Compound & Symmetry & Theory & Remark & Pugh ratio (K/G) & Longitudinal speed of sound [km s⁻¹] & Transverse elastic wave velocity v$_{t}$ [km s⁻¹] & Average elastic wave velocity v$_{m}$ [km s⁻¹] & T$_{Debye}$ [K] & Minimal lattice thermal conductivity (k$_{min}$) [W/(m·K)] \\
\hline
ordered Ba$_{0.5}$Ca$_{0.5}$CuZn & P-3m1, no. 164 & r²SCAN & metallic, and in good metals electrons carry most of the heat & 4.55 & 3.25 & 1.34 & 1.52 & 158 & 0.41 \\